| Compound | Case | Method | Remark | Result |
|---|---|---|---|---|
| cyclo[CH2CH2CH2CH2CH2] adsorbed on δ-phase Ni2Si(100) with Ni termination (axes b < a < c) | - | rev-vdW-DF2 | this method missed its lab check | chemisorption or physisorption energy (negative if bound) -0.69 eV; formation energy ΔE_f with respect to gaseous CH4 and H2 2.77 eV |
| Hf(NEtMe)4 adsorbed on α-quartz SiO2(0001) with 9.7 geminal silanols per nm² | coverage 0.70 per nm², intact | r2SCAN+rVV10 | this method missed its lab check; at best metastable, as a reacted form is lower in r2SCAN+rVV10 | E_slab+ads − E_slab − E_ads,free -0.84 eV |
| SiMe3Cl adsorbed on hydroxylated bixbyite In2O3(111), with 3.4 bridging OH per nm² | 0.56 intact molecules per nm² | r2SCAN+rVV10 | not checked against measurements; at best metastable, as a reacted form is lower in r2SCAN+rVV10 | E_slab+ads − E_slab − E_ads,free -0.68 eV |
| Ru(dmbd)(CO)3 adsorbed on Ru(0001) | dmbd: 2,3-dimethylbutadiene | rev-vdW-DF2 | this method missed its lab check; a ligand is bound by another atom than usual; some starts fell apart, so it may be short-lived | chemisorption or physisorption energy (negative if bound) -3.77 eV; energy of formation from Ru(s), CH4(g), H2O(g) and H2(g) 7.43 eV |
| CH3F adsorbed on bare NiSi(010), in the setting Pnma, whose b is the shortest axis | coverage 0.89 per nm², intact | r2SCAN+rVV10 | not checked against measurements; the thin slab distorts; the surface is metastable, as it has a lower form | E_slab+ads − E_slab − E_ads,free -0.37 eV |
| Al(N(CH3)2)Cl2/γ-TiAl(110) (Al termination) | - | RPBE//rev-vdW-DF2 | the same calculation in rev-vdW-DF2 missed its lab check | chemisorption or physisorption energy (negative if bound) -1.33 eV; formation energy (reference states: Al(s), CH4(g), NH3(g), HCl(g), H2(g)) -1.31 eV |
| MoCl5 adsorbed at the fluorinated (-111) face of monoclinic ZrO2, 18.0 F per square nanometre | 0.75 intact molecules per nm² | rev-vdW-DF2//r2SCAN+rVV10 | not checked against measurements; the surface is metastable, as it has a lower form; a bond of the surface opens | E_slab+ads − E_slab − E_ads,free -0.52 eV |
| Cl adatom on Al/Sc-terminated Al3Sc(111) | - | rev-vdW-DF2 | this method missed its lab check | chemisorption or physisorption energy (negative if bound) -4.02 eV; formation energy ΔE_f with respect to gaseous HCl and H2 -1.74 eV |
| CH2NH on Co/Si-terminated CoSi(100) | - | r2SCAN+rVV10//rev-vdW-DF2 | the same calculation in rev-vdW-DF2 missed its lab check; the slab's lower magnetic state isn't used | chemisorption or physisorption energy (negative if bound) -2.24 eV; formation energy referenced to gas-phase CH4, NH3 and H2 0.44 eV |
| Zr(NMe2)4 adsorbed on amorphous Al2O3 with 7.2 OH per nm² | 0.45 intact molecules per nm² | rev-vdW-DF2//r2SCAN+rVV10 | not checked against measurements; one small patch, and a learned potential made the glass; the surface is metastable, as it has a lower form; at best metastable, as a reacted form is lower in r2SCAN+rVV10 | E_slab+ads − E_slab − E_ads,free -1.79 eV |
| CF4 on an initially clean (100) surface of Si0.5Ge0.5 with tilted (buckled) dimers in a p(2×2) arrangement | 0.82 intact molecules per nm² | HSE06-D3//r2SCAN+rVV10 | the same calculation in r2SCAN+rVV10 missed its lab check; one random arrangement of the alloy | E_slab+ads − E_slab − E_ads,free -0.18 eV |
| MoBr3 adsorbed on Br-precovered Mo(110) with 5.3 Br atoms per nm² | 1.12 nm² surface supercell | optB88-vdW//rev-vdW-DF2 | the same calculation in rev-vdW-DF2 missed its lab check on clean surfaces | chemisorption or physisorption energy (negative if bound) -4.01 eV |
| HCl adsorbed on Si-terminated CoSi2(111) precovered with 2.0 Co(Cp) per nm² | 1.49 nm² cell | RPBE//rev-vdW-DF2 | the same calculation in rev-vdW-DF2 missed its lab check on clean surfaces | chemisorption or physisorption energy (negative if bound) -0.10 eV |
| atomic fluorine on the bare germanium (100) surface with p(2×2) tilted dimers | adsorbate density 0.78 nm^-2 | RPBE-D3//r2SCAN+rVV10 | the same calculation in r2SCAN+rVV10 missed its lab check | E_slab+ads − E_slab − E_ads,free -4.19 eV; energy of adsorption from half an isolated F2 molecule -3.21 eV |
| (3-aminopropyl)triethoxysilane adsorbed on bare W(110) | 0.67 intact molecules per nm² | r2SCAN+rVV10 | this method missed its lab check | E_slab+ads − E_slab − E_ads,free -2.93 eV |
| CO2 on Ir(111) precovered with 0.25 ML O in fcc sites, (2×2) cell | 0.98 intact molecules per nm² | vdW-DF2 | not checked against measurements | E_slab+ads − E_slab − E_ads,free -0.22 eV |